Calculated properties

Crystal; System; Theory; Remark; Result
neutral Ca atom interacting with a neutral Hg atom in vacuum; lowest-energy state found, with respect to the isolated atoms; scalar-relativistic MP2; not checked against measurements; "interaction energy (1.1 Å apart) 114.2 eV; interaction energy (1.2 Å apart) 76.94 eV; interaction energy (1.3 Å apart) 52.68 eV; interaction energy (1.4 Å apart) 36.67 eV; interaction energy (1.5 Å apart) 26.01 eV; interaction energy (1.6 Å apart) 18.84 eV"
neutral Ge atom interacting with a neutral Sr atom in vacuum; lowest-energy state found, with respect to the isolated atoms; scalar-relativistic Hartree-Fock; not checked against measurements; "interaction energy (1.3 Å apart) 48.57 eV; interaction energy (1.4 Å apart) 33.69 eV; interaction energy (1.5 Å apart) 23.66 eV; interaction energy (1.6 Å apart) 16.87 eV; interaction energy (1.8 Å apart) 9.015 eV; interaction energy (2 Å apart) 4.953 eV"
neutral P atom interacting with a neutral Kr atom in vacuum; lowest-energy state found, with respect to the isolated atoms; scalar-relativistic MP2; not checked against measurements; "interaction energy (3 Å apart) 0.271 eV; interaction energy (3.25 Å apart) 0.109 eV; interaction energy (3.5 Å apart) 0.035 eV"
neutral H atom interacting with a neutral Na atom in vacuum; lowest-energy state found, with respect to the isolated atoms; scalar-relativistic PBE0; not checked against measurements; "interaction energy (0.6 Å apart) 20.98 eV; interaction energy (0.7 Å apart) 14.26 eV; interaction energy (0.8 Å apart) 9.829 eV; interaction energy (0.9 Å apart) 6.582 eV; interaction energy (1 Å apart) 4.124 eV; interaction energy (1.1 Å apart) 2.278 eV"
neutral Be atom interacting with a neutral Sb atom in vacuum; lowest-energy state found, with respect to the isolated atoms; scalar-relativistic CCSD(T); not checked against measurements; "interaction energy (1.5 Å apart) 6.478 eV; interaction energy (1.6 Å apart) 3.924 eV; interaction energy (1.8 Å apart) 0.964 eV; interaction energy (2 Å apart) -0.155 eV; interaction energy (2.2 Å apart) -0.528 eV"
an isolated pair of neutral Ni and Ta atoms; lowest electronic state found, relative to the separate atoms; scalar-relativistic MP2; "not checked against measurements; lacks spin-orbit coupling, which matters here; far from CCSD(T), as second order isn't enough"; "interaction energy (1.3 Å apart) 23.04 eV; interaction energy (1.4 Å apart) 11.23 eV; interaction energy (1.5 Å apart) 4.257 eV; interaction energy (1.6 Å apart) 1.143 eV; interaction energy (1.8 Å apart) -3.833 eV; interaction energy (2 Å apart) -4.745 eV"
neutral Ar atom interacting with a neutral Sc atom in vacuum; lowest-energy state found, with respect to the isolated atoms; scalar-relativistic LDA; not checked against measurements; "interaction energy (0.5 Å apart) 842.0 eV; interaction energy (0.6 Å apart) 509.8 eV; interaction energy (0.7 Å apart) 324.3 eV; interaction energy (0.8 Å apart) 202.3 eV; interaction energy (0.9 Å apart) 126.8 eV; interaction energy (1 Å apart) 83.61 eV"
neutral Br atom interacting with a neutral Rh atom in vacuum; lowest-energy state found, with respect to the isolated atoms; scalar-relativistic LDA; "not checked against measurements; the basis may hold a barely bound electron too tightly"; "interaction energy (0.35 Å apart) 6456.8 eV; interaction energy (0.4 Å apart) 4550.4 eV"
neutral H atom interacting with a neutral I atom in vacuum; lowest-energy state found, with respect to the isolated atoms; scalar-relativistic Hartree-Fock; not checked against measurements; "interaction energy (0.6 Å apart) 76.71 eV; interaction energy (0.7 Å apart) 47.11 eV; interaction energy (0.8 Å apart) 28.56 eV; interaction energy (0.9 Å apart) 16.61 eV; interaction energy (1 Å apart) 8.946 eV; interaction energy (1.1 Å apart) 4.088 eV"
neutral K atom interacting with a neutral Rh atom in vacuum; lowest-energy state found, with respect to the isolated atoms; scalar-relativistic LDA; not checked against measurements; "interaction energy (0.6 Å apart) 866.2 eV; interaction energy (0.7 Å apart) 515.2 eV; interaction energy (0.8 Å apart) 299.7 eV; interaction energy (0.9 Å apart) 177.0 eV; interaction energy (1 Å apart) 107.2 eV; interaction energy (1.1 Å apart) 66.08 eV"
an isolated pair of neutral Kr and Lu atoms; lowest electronic state found, relative to the separate atoms; scalar-relativistic PBE0; not checked against measurements; "interaction energy (0.35 Å apart) 8749.1 eV; interaction energy (0.4 Å apart) 5955.6 eV; interaction energy (0.45 Å apart) 4194.6 eV; interaction energy (0.5 Å apart) 3021.2 eV; interaction energy (0.6 Å apart) 1590.2 eV; interaction energy (0.7 Å apart) 887.0 eV"
neutral Be atom interacting with a neutral Ca atom in vacuum; lowest-energy state found, with respect to the isolated atoms; scalar-relativistic PBE0; not checked against measurements; "interaction energy (0.7 Å apart) 100.8 eV; interaction energy (0.8 Å apart) 65.68 eV; interaction energy (0.9 Å apart) 42.54 eV; interaction energy (1 Å apart) 27.85 eV; interaction energy (1.1 Å apart) 18.73 eV; interaction energy (1.2 Å apart) 13.10 eV"
neutral He atom interacting with a neutral Br atom in vacuum; lowest-energy state found, with respect to the isolated atoms; scalar-relativistic ωB97M-V; not checked against measurements; "interaction energy (0.3 Å apart) 595.3 eV; interaction energy (0.35 Å apart) 421.3 eV; interaction energy (0.4 Å apart) 310.5 eV; interaction energy (0.45 Å apart) 234.0 eV; interaction energy (0.5 Å apart) 178.0 eV; interaction energy (0.6 Å apart) 104.3 eV"
neutral As atom interacting with a neutral Lu atom in vacuum; lowest-energy state found, with respect to the isolated atoms; scalar-relativistic MP2; not checked against measurements; "interaction energy (2 Å apart) -1.085 eV; interaction energy (2.2 Å apart) -2.617 eV"
neutral Al atom interacting with a neutral Ru atom in vacuum; lowest-energy state found, with respect to the isolated atoms; scalar-relativistic Hartree-Fock; not checked against measurements; "interaction energy (1.1 Å apart) 63.38 eV; interaction energy (1.2 Å apart) 41.08 eV; interaction energy (1.3 Å apart) 26.74 eV; interaction energy (1.4 Å apart) 17.33 eV; interaction energy (1.5 Å apart) 11.31 eV; interaction energy (1.6 Å apart) 7.254 eV"
an isolated pair of neutral Ne and La atoms; lowest electronic state found, relative to the separate atoms; scalar-relativistic Hartree-Fock; not checked against measurements; interaction energy (3 Å apart) 0.181 eV
neutral Mg atom interacting with a neutral Nb atom in vacuum; lowest-energy state found, with respect to the isolated atoms; scalar-relativistic PBE0; not checked against measurements; "interaction energy (1.1 Å apart) 65.90 eV; interaction energy (1.2 Å apart) 44.34 eV; interaction energy (1.3 Å apart) 29.86 eV; interaction energy (1.4 Å apart) 20.43 eV; interaction energy (1.5 Å apart) 14.20 eV; interaction energy (1.6 Å apart) 10.01 eV"
neutral Pd atom interacting with a neutral La atom in vacuum; lowest-energy state found, with respect to the isolated atoms; scalar-relativistic MP2; not checked against measurements; "interaction energy (2 Å apart) -2.821 eV; interaction energy (2.2 Å apart) -4.038 eV"
neutral Zn atom interacting with a neutral Pt atom in vacuum; lowest-energy state found, with respect to the isolated atoms; scalar-relativistic ωB97M-V; not checked against measurements; "interaction energy (0.8 Å apart) 467.3 eV; interaction energy (0.9 Å apart) 282.9 eV"
neutral Al atom interacting with a neutral Ni atom in vacuum; lowest-energy state found, with respect to the isolated atoms; scalar-relativistic MP2; not checked against measurements; interaction energy (1.2 Å apart) 17.14 eV
an isolated pair of neutral Mn and Mo atoms; lowest electronic state found, relative to the separate atoms; scalar-relativistic r2SCAN; not checked against measurements; "interaction energy (0.25 Å apart) 10694.4 eV; interaction energy (0.3 Å apart) 7007.6 eV; interaction energy (0.35 Å apart) 4671.9 eV; interaction energy (0.4 Å apart) 3254.1 eV; interaction energy (0.45 Å apart) 2332.9 eV; interaction energy (0.5 Å apart) 1706.0 eV"
neutral Kr atom interacting with a neutral W atom in vacuum; lowest-energy state found, with respect to the isolated atoms; scalar-relativistic MP2; "not checked against measurements; lacks spin-orbit coupling, which matters here"; "interaction energy (1.1 Å apart) 142.5 eV; interaction energy (1.2 Å apart) 93.35 eV; interaction energy (1.3 Å apart) 62.25 eV; interaction energy (1.4 Å apart) 42.05 eV; interaction energy (1.5 Å apart) 28.04 eV; interaction energy (1.6 Å apart) 18.68 eV"
an isolated pair of neutral Ir and Pt atoms; lowest electronic state found, relative to the separate atoms; scalar-relativistic r2SCAN; not checked against measurements; interaction energy (1 Å apart) 317.3 eV
an isolated pair of neutral Co and Ir atoms; lowest electronic state found, relative to the separate atoms; scalar-relativistic CCSD(T); "not checked against measurements; lacks spin-orbit coupling, which matters here"; "interaction energy (1 Å apart) 141.2 eV; interaction energy (1.1 Å apart) 84.43 eV; interaction energy (1.2 Å apart) 50.38 eV; interaction energy (1.3 Å apart) 29.85 eV; interaction energy (1.4 Å apart) 17.44 eV; interaction energy (2 Å apart) -1.599 eV"